[r²SCAN+rVV10] SeO (space group P3121): ΔHf = -0.41 eV per atom
[r²SCAN+rVV10] Mo1 S3 (space group P1): ΔHf = -0.73 eV per atom; vs observed: Mo1 S3 (phase not stated): formation enthalpy -61.2 kcal/mol (298 K)
[r²SCAN+rVV10] C1 In1 (space group P-3m1): ΔHf = 0.23 eV per atom
[r2SCAN] Ag1 Ca1 Cl4 Cu1 (space group P4/mmm): ΔHf = -1.35 eV per atom
[r²SCAN+rVV10] O3 S1 Te2 (space group Pmn2₁): ΔHf = -0.73 eV per atom
[r2SCAN] Al1 Mn2 Si3 Sn3 (space group Cmcm): ΔHf = -0.07 eV per atom
[r²SCAN+rVV10] Mn2 Rh2 S5 (space group P3m1): ΔHf = -0.82 eV per atom
[r²SCAN+rVV10] BiPtO4 (space group P2): ΔHf = -0.93 eV per atom